Calculated properties

- FeZnSSe in Cm: DFT (PBE) mean distance from the Fe site to its 4 nearest neighbours 2.369 Å